Computed values

orthorhombic Sc₃InN₄ [Cmmm] (biaxially strained by +1.2% in the (001) plane) was studied in GLLB-SC, where its CBM effective mass equals 0.41 m_0.
Al6P5As [C222] was studied in DFT (LDA), where its CBM effective mass equals 0.31 m_0.
tetragonal SrZnPF [P4/nmm] was studied in TPSS, where its CBM effective mass equals 0.25 m_0.
Within r2SCAN+rVV10, rhombohedral LiYPCl [R3m] ((0001) in-plane biaxial strain of +2.25%, no out-of-plane cell relaxation) (remark: doubtful: a control may not isolate what it is meant to, or may not be quite as described) is found to have a CBM effective mass of 0.90 m_0.
Within DFT (LDA), CO2 [P6222] is found to have a CBM effective mass of 1.15 m_0.
Within DFT (LDA), TaSbO5 [Pmmm] is found to have a CBM effective mass of 0.41 m_0.
monoclinic Ga₄SiO₈ [C2/m] (at a pressure of 1.5 GPa) was studied in revTPSS, where its CBM effective mass equals 0.29 m_0.
Within DFT (LDA), rhombohedral YSc₂Ga₂N₅ [R3m] is found to have a CBM effective mass of 0.41 m_0.